DFT results

ωB97X predicts that Al3P2As [P3m1] ((0001) plane strained biaxially by +0.75%) has a calculated energy gap of 6.55 eV.